Simulation summary

As measured, BaTiO3 (P4mm) has a band gap of 3.3 eV (perovskite, approximate). r²SCAN gives tetragonal BaTiO₃ (P4mm, No. 99) a theoretical band gap of 2.2 eV.

HSE predicts that hexagonal LiAlC (P6₃mc, No. 186) has a theoretical band gap of 2.5 eV.

HSE predicts that hexagonal LiAlAsCl₇ (P6₃mc, No. 186) has a theoretical band gap of 5.4 eV.

r²SCAN gives triclinic LiYMo₂O₈ (P-1, No. 2) a theoretical band gap of 3.7 eV.